Computed values

r²SCAN predicts that Br migration by the interstitial mechanism in TiSi2 (Fddd) (at rest Br takes a site of Si and pushes that atom out, at the highest saddle for diffusion in three dimensions, Br next to 2 Ti and 6 Si, host Si displaced off the lattice sites) has a closest Br-Ti contact of 2.40 angstrom, a closest Br-Si contact of 2.44 angstrom and a Br offset from the closest perfect-lattice Si position (a vacancy) of 1.26 angstrom.